Simulation summary

Within r²SCAN+rVV10, NaCaCu₂O₄ (Amm2, no. 38) is found to have a width of the clear window above the lowest plasmon of 0.00 eV, a width of the hyperbolic range of photon energy of 1.69 eV, a chroma C* of 13, a lightness L* of 52, a redness a* of 9 and a yellowness b* of -9.
Within r²SCAN+rVV10, BaAcTe₂ (R-3m, no. 166) is found to have a width of the clear window above the lowest plasmon of 1.37 eV, a width of the hyperbolic range of photon energy of 0.00 eV, a chroma C* of 18, a lightness L* of 38, a redness a* of -3 and a yellowness b* of -17.
Within r2SCAN, Na₂Li₄Au₃In₃ (I-4m2, no. 119) is found to have a width of the clear window above the lowest plasmon of 0.00 eV, a width of the hyperbolic range of photon energy of 0.00 eV, a chroma C* of 48, a lightness L* of 92, a redness a* of -12 and a yellowness b* of 46.
Sr₂ReO₃N (Immm, no. 71) was studied in r2SCAN, where its width of the clear window above the lowest plasmon equals 0.20 eV, its width of the hyperbolic range of photon energy equals 1.84 eV, its chroma C* equals 50, its lightness L* equals 54, its redness a* equals 49 and its yellowness b* equals 12.
Cu₂HgS₃ (Imm2, no. 44) was studied in r2SCAN, where its width of the clear window above the lowest plasmon equals 0.36 eV, its width of the hyperbolic range of photon energy equals 0.00 eV, its chroma C* equals 50, its lightness L* equals 46, its redness a* equals 49 and its yellowness b* equals -6.
Within r²SCAN+rVV10, KCuTe₂ (I4/mmm, no. 139) is found to have a width of the clear window above the lowest plasmon of 0.45 eV, a width of the hyperbolic range of photon energy of 2.37 eV, a chroma C* of 25, a lightness L* of 75, a redness a* of -5 and a yellowness b* of 25.
CuSeS (P213) was studied in r2SCAN, where its width of the clear window above the lowest plasmon equals 0.00 eV, its width of the hyperbolic range of photon energy equals 0.00 eV, its chroma C* equals 21, its lightness L* equals 55, its yellowness b* equals -19 and its least plasma energy over polarisations equals 3.96 eV.
ZnBN (P-3m1) was studied in r²SCAN+rVV10, where its width of the clear window above the lowest plasmon equals 0.20 eV, its width of the hyperbolic range of photon energy equals 1.34 eV, its chroma C* equals 17, its lightness L* equals 69, its redness a* equals -6 and its yellowness b* equals -16.
AgGaCl₅ (I-4, no. 82) was studied in r²SCAN+rVV10, where its width of the clear window above the lowest plasmon equals 2.60 eV, its width of the hyperbolic range of photon energy equals 1.79 eV, its chroma C* equals 36, its lightness L* equals 49, its redness a* equals 15 and its yellowness b* equals 33.
Within r2SCAN, PtAlSi (F-43m, no. 216) is found to have a width of the clear window above the lowest plasmon of 0.00 eV, a width of the hyperbolic range of photon energy of 0.00 eV, a chroma C* of 43, a lightness L* of 70, a redness a* of 33 and a yellowness b* of 27.
Within r2SCAN, KSrSb2O6 (Fm-3m) is found to have a width of the clear window above the lowest plasmon of 2.16 eV, a width of the hyperbolic range of photon energy of 0.00 eV, a chroma C* of 88, a lightness L* of 50, a redness a* of 64 and a yellowness b* of 61.
CaAgI (P-3m1, no. 164) was studied in r²SCAN+rVV10, where its width of the clear window above the lowest plasmon equals 0.00 eV, its width of the hyperbolic range of photon energy equals 0.52 eV, its chroma C* equals 31, its lightness L* equals 59, its redness a* equals 11 and its yellowness b* equals 29.
ScAlB4 (P6/mmm) was studied in r2SCAN, where its width of the clear window above the lowest plasmon equals 0.00 eV, its width of the hyperbolic range of photon energy equals 0.00 eV, its chroma C* equals 15, its lightness L* equals 57, its redness a* equals 10 and its yellowness b* equals -10.
Within r2SCAN, SrPbBi (P6₃/mmc, no. 194) is found to have a width of the clear window above the lowest plasmon of 0.00 eV, a width of the hyperbolic range of photon energy of 0.00 eV, a chroma C* of 2, a lightness L* of 82, a redness a* of -1 and a yellowness b* of -2.
Within r2SCAN, BaAgO₂ (P4/mmm, no. 123) is found to have a width of the clear window above the lowest plasmon of 0.00 eV, a width of the hyperbolic range of photon energy of 1.77 eV, a chroma C* of 33, a lightness L* of 57, a redness a* of 19 and a yellowness b* of 28.
Ba2BrF2 (P4/nmm) was studied in r2SCAN, where its width of the clear window above the lowest plasmon equals 5.80 eV, its width of the hyperbolic range of photon energy equals 0.57 eV, its chroma C* equals 7, its lightness L* equals 28, its redness a* equals 5 and its yellowness b* equals -5.